First-principles data

Within r2SCAN + SOC, ordered GaSb$_{0.75}$As$_{0.25}$ [No. 215] (remark: The undoped crystal's own electrons and holes change the coefficient by 10 μV/K or more up to 10¹⁹ per cm³ at 300 K, up to 10¹⁹ at 600 K and up to 10²⁰ at 900 K, and the second set's often at heavier doping and lower temperature too. Those values, of which some even have their sign reversed, hang on the overlap, and on giving electrons and holes the same relaxation time. r2SCAN can close a real gap. HSE06 gives these bands a gap of 0.27 eV) is found to have an intrinsic S at room temperature of -4 μV/K, an intrinsic S at 600 K of -7 μV/K and an intrinsic S at 900 K of -8 μV/K.